DFT results

K4ZnGa12P10 in I-43m by r2SCAN → ΔE$_{f}$ -0.5 eV/atom
InCd in R$\bar{3}$m, rhombohedral by r2SCAN+rVV10 → shear modulus G 17 GPa, modulus of elasticity in tension 45 GPa
AlGa$_{5}$Ba$_{4}$O$_{12}$Te in I$\bar{4}$, tetragonal by HSE06 → calculated electronic band gap 3.1 eV
SrRe3OsSi2 in Amm2 by r2SCAN → mass per unit volume 12.21 g/cc, energy relative to competing phases 42 meV/atom, cohesive energy 6.20 eV/atom, density of states at the Fermi level 0.60 per eV per atom